First-principles data

Calculations on tetragonal Gd₃Pd₂ (space group P4/mbm, No. 127) with DFT-r2SCAN yield a ρ of 9.25 g/cm3.
Calculations on tetragonal Cs₂KCuO₂ (space group P4₂/mnm, No. 136) with DFT-r2SCAN yield a ρ of 4.28 g/cm3, a decomposition energy (negative if stable) of 34 meV atom⁻¹ and an atomization energy per atom of 3.09 eV atom⁻¹.
With DFT-PBE, we obtain for monoclinic Ca₂MnSbO₆ (space group P2₁/c, No. 14) a ρ of 4.90 g/cm3, a decomposition energy (negative if stable) of 38 meV atom⁻¹, an atomization energy per atom of 5.08 eV atom⁻¹ and a density of states at the Fermi level of 0.16 per eV per atom.
Calculations on monoclinic La₂MnGaO₆ (space group C2/m, No. 12) with DFT-r2SCAN yield a ρ of 6.88 g/cm3, a decomposition energy (negative if stable) of 23 meV atom⁻¹ and an atomization energy per atom of 6.06 eV atom⁻¹.
Calculations on diopside (calcium magnesium disilicate) with DFT-r2SCAN yield a ρ of 3.27 g/cm3, a decomposition energy (negative if stable) of -16 meV atom⁻¹ and an atomization energy per atom of 6.21 eV atom⁻¹. Experimentally, it has a density of 3.3 g/cm³ (diopside, approximate value).
Calculations on U5B2C5 (space group Cmmm) with DFT-r2SCAN yield a ρ of 12.57 g/cm3, a decomposition energy (negative if stable) of 29 meV atom⁻¹, an atomization energy per atom of 6.85 eV atom⁻¹ and a density of states at the Fermi level of 0.72 per eV per atom.
Calculations on monoclinic K₂CrCl₄F₂ (space group C2/m, No. 12) with r2SCAN+U yield a ρ of 2.48 g/cm3.
With DFT-r2SCAN, we obtain for tetragonal Ce₂Lu₂O₇ (space group P4̄m2, No. 115) a ρ of 8.04 g/cm3, a decomposition energy (negative if stable) of 119 meV atom⁻¹ and an atomization energy per atom of 6.98 eV atom⁻¹.
With r2SCAN+rVV10, we obtain for hexagonal RbZnSb (space group P6₃/mmc, No. 194) a ρ of 4.59 g/cm3, a decomposition energy (negative if stable) of -95 meV atom⁻¹ and an atomization energy per atom of 2.26 eV atom⁻¹.
With DFT-PBE, we obtain for BaAl2S4 (space group I-4) a ρ of 2.82 g/cm3, a decomposition energy (negative if stable) of 60 meV atom⁻¹ and an atomization energy per atom of 4.45 eV atom⁻¹.
With DFT-r2SCAN, we obtain for cubic Cs₂CoTlH₆ (space group Fm3̄m, No. 225) a ρ of 5.57 g/cm3 and an atomization energy per atom of 2.34 eV atom⁻¹.
With r2SCAN+rVV10, we obtain for AgZr3Se6 (space group P31m) (no spin) a ρ of 5.41 g/cm3, an atomization energy per atom of 5.05 eV atom⁻¹ and a density of states at the Fermi level of 0.399 per eV per atom.
Calculations on hexagonal Al₂O(CN₂)₂ (space group P6₃/mmc, No. 194) with DFT-r2SCAN yield a ρ of 2.75 g/cm3, a decomposition energy (negative if stable) of 137 meV atom⁻¹ and an atomization energy per atom of 5.90 eV atom⁻¹.
With r2SCAN+rVV10, we obtain for cubic BaRhSi (space group P2₁3, No. 198) a ρ of 6.17 g/cm3, an atomization energy per atom of 5.03 eV atom⁻¹ and a density of states at the Fermi level of 0.78 per eV per atom.
Calculations on SrFe2O6 (space group P-31m) with DFT-PBE yield a ρ of 4.33 g/cm3, a decomposition energy (negative if stable) of -113 meV atom⁻¹ and an atomization energy per atom of 4.97 eV atom⁻¹.
With r2SCAN+rVV10, we obtain for NiAs-type chromium monoselenide a ρ of 5.72 g/cm3, a decomposition energy (negative if stable) of 42 meV atom⁻¹, an atomization energy per atom of 3.91 eV atom⁻¹ and a density of states at the Fermi level of 0.31 per eV per atom. Experiment gives it a density of 6.1 g/cm³.